Calculated properties

## FeZrSbO₆ [P312]
r²SCAN results
net spin moment: 0.00 μB per atom

## zinc-blende MgTe
DD-RSH-CAM with spin-orbit coupling results
calculated lowest direct band-to-band transition energy minus band gap in DD-RSH-CAM: 0.00 eV

## In₂Se₅ [C2/m]
DD-r²SCANH with spin-orbit coupling results
bandgap difference (lowest direct − fundamental, DD-r2SCANH): 0.21 eV

## SrBiSe₂F [P2₁/m]
r²SCAN+rVV10 results
crystallographic density Dx: 6.30 g/cc
energy relative to competing phases: 7 meV atom⁻¹
cohesive energy per atom: 4.13 eV per atom